Calculated properties

ZrGe2 on 3C-SiC(001) / r2SCAN with HSE06 band edges (remark: this method failed its lab check) / electron barrier: 0.34 eV / hole barrier: 1.88 eV